{"formula": "carbon on the oxygen site with added hydrogen near the interface of a-SiO₂ on a-InGaZnO₄", "case": "within non-crystalline InGaZnO₄, 6.4 Å from interface no. 2", "xc": "r2SCAN", "remark": "one site in one model; includes a wider rearrangement of the stack; an unsure charge correction; its depth differs with its charge; not checked against measurements", "binding energy (positive if bound) relative to a free H atom (charge +6 before and after) [eV]": 1.17, "binding energy (positive if bound) relative to a free H atom (charge +4 before and after) [eV]": 1.59, "binding energy (positive if bound) relative to a free H atom (charge +3 before and after) [eV]": 3.62, "binding energy (positive if bound) relative to a free H atom (Fermi level at the VBM of amorphous InGaZnO4) [eV]": 4.40, "binding energy (positive if bound) relative to a free H atom (Fermi level at mid-gap of amorphous InGaZnO4) [eV]": 3.64, "binding energy (positive if bound) relative to a free H atom (Fermi level at the CBM of amorphous InGaZnO4) [eV]": 3.41}
{"formula": "the aqueous reaction H3PO4 + Al(OH)2(NH2)(H2O) → NH3 + P(O)(OH)2(OAl(OH)2(H2O))", "case": "undissociated molecules at 1 mol/L in pure water, no explicit solvent", "xc": "ωB97M-V/C-PCM//B3LYP-D4", "remark": "checked against only a few measurements", "Gibbs energy of reaction at 25 °C [kJ/mol]": -18.1}
{"formula": "V_O near the interfaces of a ZrO₂/SiO₂ bilayer on Si(001)", "case": "2.8 Å into the amorphous ZrO₂ from interface 3, the second SiO₂/ZrO₂ interface, bonded to 4 zirconium atoms", "xc": "HSE06", "remark": "one site in one model", "net spin moment (charge state 0) [μB]": 0.00, "shortest distance across the vacancy, Zr-Zr (charge state 0) [Å]": 3.26}
{"formula": "a single Pt adatom on Ru(0001) under 1.5% of biaxial tension", "xc": "PBEsol", "remark": "not checked against measurements", "hopping diffusion barrier in the easiest direction [eV]": 0.350}
{"formula": "amorphous In-Ga-Zn oxide (In:Ga:Zn = 5:1:6)", "case": "Zn atom (bonded to 5 O; 3.96 Å from the defect) at an O vacancy (charge +2; the missing O was bonded to 2 In and 2 Zn; nearest metals In at 2.2 Å, Zn at 2.5 Å, Zn at 2.5 Å, Zn at 2.9 Å and Zn at 3.2 Å)", "xc": "r2SCAN", "remark": "not checked against measurements; a learned potential made the glass; includes a lasting rearrangement of the glass; without the cell's charged background, about 0.2 eV higher per unit of positive charge; with the core hole its sign may differ", "initial-state Zn 1s binding-energy shift (relative to its element's mean in the defect-free film) [eV]": -0.87, "initial-state Zn 1s binding-energy shift (relative to the same atom without the defect) [eV]": -0.18}
{"formula": "aq. H₂O₂ oxidation of In(OH)₂(H₂O)-PH₂ (In-P bond, InP cluster model)", "case": "3 extra explicit H2O, [etchant] = 1 M, multistep oxidation pathway", "xc": "PBE0-D3(BJ)/SMD//B3LYP-D4", "remark": "this method missed its lab check; includes the metal's uptake of water; the metal may hold too few waters", "Gibbs energy of the second transition state relative to the separated reactants (In-O forms, 25 °C) [kJ/mol]": -304.6, "Gibbs energy of the second intermediate relative to the separated reactants (with the bond whole and a new group other than water on the metal after the oxidant has split, 25 °C) [kJ/mol]": -325.2, "Gibbs energy of the third transition state relative to the separated reactants (In-O forms and 2 H transfers, 25 °C) [kJ/mol]": -288.9}
{"formula": "o-HfO₂", "sg": "Pca2₁", "case": "O monovacancy paired with a Sc substitutional on Hf, most favourable atomic arrangement for each defect charge", "xc": "HSE06", "remark": "not checked against measurements", "lowest principal value of the elastic dipole (positive if it expands the crystal) (charge -1, Fermi level at the valence band top) [eV]": -4.3, "middle principal value of the elastic dipole (positive if it expands the crystal) (charge -1, Fermi level at the valence band top) [eV]": -3.1, "highest principal value of the elastic dipole (positive if it expands the crystal) (charge -1, Fermi level at the valence band top) [eV]": 1.5}
{"formula": "dissociation of adsorbed CH₂C(C)NH₂ into adsorbed CHC(C)NH₂ and H on the Co/Si-terminated CoSi₂(110) surface", "xc": "RPBE//rev-vdW-DF2", "activation barrier from the adsorbed reactant [eV]": 0.32}
{"formula": "monolayer of WSe2", "case": "one impact of a neutral 50 eV Ar atom, incident along the normal, aimed at a point 0.1 Å from the middle of the widest gap between the top atoms, on a line that passes 1.81 Å from Se at the top and 1.94 Å from Se at the top, slab at 0 K", "xc": "r²SCAN molecular dynamics", "remark": "not checked against measurements; one trajectory, not a mean", "kinetic energy of the transmitted Ar [eV]": 25.51, "share of its energy that the transmitted Ar keeps [%]": 51.0, "exit angle of the transmitted Ar (from the normal) [degrees]": 1, "scattering angle of the transmitted Ar (from its incident direction) [degrees]": 1}
{"formula": "α-Al₂O₃", "sg": "R-3c", "case": "Bi substitutional on Al, charge +1, spin 1/2, about C3 symmetry, nucleus: Al with 6 O at 1.80 to 1.98 Å, 2.96 Å from the atom with the most spin, mean of 3 alike", "xc": "r²SCAN on HSE06 geometries", "remark": "the isotropic part lacks core polarization", "isotropic ²⁷Al hyperfine coupling a [MHz]": -4.54, "axial ²⁷Al hyperfine coupling b (A∥ = a + 2b) [MHz]": 0.30}
{"formula": "O_i near the interfaces of the HfO₂/SiO₂/Si(110) stack", "case": "in amorphous SiO₂, 0.7 Å from interface 1 (SiO₂ on the top Si(110) surface), bonded to 2 Si for q = 0 and 2 Si for q = -2", "xc": "HISS", "remark": "one site in one model; shallow levels aren't counted; the defect moves or rebonds away from this site", "stable charge across the gap of Si [e]": 0.00}
{"formula": "short-circuited capacitor of tetragonal P4mm PbTiO₃(001) with Co-terminated CoAl(001) electrodes", "case": "16 cation layers, TiO₂ below, PbO above, CsCl-type CoAl lattice-matched to the film, abrupt interfaces, monodomain, polarization oriented toward the top interface", "xc": "HSE06 band edges on the r²SCAN+rVV10 line-up", "remark": "this method missed its lab check; carriers spilled into the film in r2SCAN+rVV10, so barriers and fields reflect a pinned band edge, not the interface", "electron barrier (interface that the polarization points away from) [eV]": 1.34, "electron barrier (interface that the polarization points toward) [eV]": 0.27, "hole barrier (interface that the polarization points away from) [eV]": 1.55, "hole barrier (interface that the polarization points toward) [eV]": 2.63}